Computed values

formula & symmetry & system & method & remark & result \\
\hline
zinc-blende InP & F-43m, cubic & (N(P) + O(P)) complex, charge -1, atom: O with 3 In at 2.16 to 2.19 Å, part of the defect & PBEsol ΔSCF on r2SCAN geometries & such values missed their lab check; one k-point can split like atoms by about 0.3 eV & core-level O 1s binding-energy shift (relative to O on P's site at charge +1) -1.19 eV \\
SiO₂/strained-Si₀.₅Ge₀.₅(001) (in-plane lattice constant of Si) & - & O atom (bonded to 2 Si at 1.62 to 1.64 Å with an angle of 132°; 3.1 Å from the defect's centre; 2.9 Å into the amorphous SiO2 from the interface) at an O vacancy (charge 0; 0.2 Å into the Si0.5Ge0.5 from the interface) in a stack & r2SCAN ΔSCF on HSE06 geometries & atoms' shifts narrowly missed their lab check; one small model of the interface; the alloy is an ordered stand-in & core-level O 1s binding-energy shift (relative to the mean line inside the amorphous SiO2 without the defect) -0.16 eV \\
amorphous indium gallium zinc oxide with an atomic ratio of In:Ga:Zn = 1:3:6 & - & O atom (neighbours Ga at 1.94 Å (which has 4 O), Zn at 1.96 Å (4 O), Zn at 1.97 Å (4 O), Zn at 2.01 Å (3 O); 2.57 Å from the defect) at an O vacancy (charge +2; the missing O was bonded to 4 Zn; nearest metals Zn at 2.4 Å, Zn at 2.8 Å, Zn at 3.0 Å, Zn at 3.1 Å and Ga at 3.6 Å) & LAK ΔSCF on r2SCAN geometries & not checked against measurements; a learned potential made the glass; includes a lasting rearrangement of the glass; without the cell's charged background, about 0.2 eV higher per unit of positive charge & core-level O 1s binding-energy shift (relative to its element's mean in the defect-free film) 0.80 eV \\
amorphous indium gallium zinc oxide with an atomic ratio of In:Ga:Zn = 5:1:6 & - & O atom (of a hydroxyl; neighbours Zn at 1.96 Å (which has 4 O), Zn at 1.99 Å (4 O), In at 2.18 Å (4 O); H at 1.008 Å; 1.01 Å from the defect) at interstitial H (charge +1; as a hydroxyl; nearest metals Zn at 2.4 Å, Zn at 2.4 Å, In at 2.6 Å, Ga at 2.7 Å and In at 2.9 Å) & HSE06 ΔSCF on r2SCAN geometries & a learned potential made the glass; without the cell's charged background, about 0.2 eV higher per unit of positive charge & core-level O 1s binding-energy shift (relative to its element's mean in the defect-free film) 1.98 eV \\
amorphous In-Zn oxide (In:Zn = 1:5) & - & O atom (neighbours Zn at 1.89 Å (which has 4 O), Zn at 1.97 Å (4 O), Zn at 1.98 Å (4 O), Zn at 2.05 Å (4 O)), defect-free, quenched sample 5 & LAK ΔSCF on r2SCAN geometries & not checked against measurements; a learned potential made the glass & core-level O 1s binding-energy shift (relative to its element's mean in the defect-free film) 0.13 eV \\
a-HfO₂-coated a-InGa₃Zn₂O₈ & - & O atom (bonded to 1 H at 0.96 Å, 1 Zn at 1.99 Å, 1 In at 2.17 Å and 1 Hf at 2.36 Å; bonded to the added H; 0.1 Å into the amorphous InGa3Zn2O8 from the interface) at a Ga vacancy with added 2 H (charge +2; spin moment 1 μB; 2.3 Å into the amorphous InGa3Zn2O8 from the interface) in a stack & PBEsol ΔSCF on HSE06 geometries & atoms' shifts narrowly missed their lab check; one small model of the interface; the mean of any spin-split line; includes a wider rearrangement of the stack; an unsure alignment; atoms move off their sites; the passivant doesn't stay bonded at the defect & core-level O 1s binding-energy shift (relative to the mean line inside the amorphous InGa3Zn2O8 without the defect) 1.48 eV \\
amorphous In-Ga-Zn oxide (In:Ga:Zn = 2:3:1) & - & O atom (neighbours Ga at 1.82 Å (which has 4 O), In at 2.06 Å (6 O), In at 2.20 Å (4 O); 2.41 Å from the defect) at an O vacancy with one H 2.6 Å away (charge -1; as H on metal; the missing O was bonded to 3 In; the metals nearest to the vacant site are In at 1.5 Å, In at 2.0 Å, In at 2.3 Å, Ga at 3.1 Å and Zn at 3.2 Å) & r2SCAN ΔSCF & not checked against measurements; a learned potential made the glass; metals trap two of the electrons, and in HSE06 such forms are almost never as stable as charge +1; without the cell's charged background, about 0.2 eV higher per unit of positive charge & core-level O 1s binding-energy shift (relative to its element's mean in the defect-free film) -0.72 eV \\
amorphous In-Ga-O with In:Ga = 2:1 & - & O atom (neighbours In at 2.05 Å (which has 4 O), Ga at 2.16 Å (5 O), In at 2.19 Å (5 O), In at 2.53 Å (6 O)), defect-free, quenched sample 6 & r2SCAN ΔSCF & not checked against measurements; a learned potential made the glass & core-level O 1s binding-energy shift (relative to its element's mean in the defect-free film) 0.09 eV \\